DFT results

We ran r2SCAN+rVV10 on a fcc Pd(100)/tetragonal YSi<sub>2</sub>(001) junction and found that its work of separation W<sub>sep</sub> is 5.38 J/m², its minimum interfacial distance is 2.33 Å and its interfacial contact potential is 0.689 eV.
We ran r²SCAN on the (100) surface of PaN (Fm-3m) and found that its workfunction is 2.41 eV.
When orthorhombic AlGaN<sub>2</sub>(010) [wurtzite (10-10)] with a tetragonal Ta<sub>2</sub>Si(101) overlayer, fit 2 is calculated with r2SCAN+rVV10 with HSE06 band edges (remark: this method failed a lab check: a barrier's change between two metals on one substrate), the n-type barrier height is 1.85 eV and the p-type barrier height is 2.54 eV.
Experiment gives Pt on AlN a Schottky barrier for electrons of 0.9 eV (film, 293 K, apparent barrier, ideality factor 5.5, inhomogeneous interface, 2 nm GaN cap, Si-doped, I-V). We ran r2SCAN+rVV10 with HSE06 band edges on hexagonal AlN(11-20) with a fcc Pt(111) overlayer (remark: this method failed a lab check: a barrier's change between two metals on one substrate) and found that its n-type barrier height is 3.42 eV and its p-type barrier height is 2.23 eV.